Calculated properties

When a substitutional Rh impurity at the Zn site (Rh_Zn) in wurtzite zinc monoxide [P6₃mc, No. 186] (neutral defect with 3 unpaired electrons) is calculated with GGA-PBEsol, the separation between the rhodium atom and each of its 4 nearest oxygen atoms is 2.11 Å and the radial force constant kr between Rh and each of its 4 nearest O neighbours is 5.7 eV/Å².